| crystal | space group | case | method | remark | mean electron mass [electron masses] |
|---|---|---|---|---|---|
| HfO2 | Pmn21, #31 | +1.12% shear strain between [100] and [010] | LDA | doubtful | 1.09 |
| Sr3BaSeTe3 | Amm2, #38 | -1% biaxial strain in the (010) plane | GLLB-SC | doubtful | 0.39 |
| SeO2 | P212121, #19 | +2.4% shear strain between [100] and [001] | r2SCAN+D3(BJ) | doubtful | 1.49 |
| AlAsSiS | P3m1 | - | rMGGAC | - | 0.60 |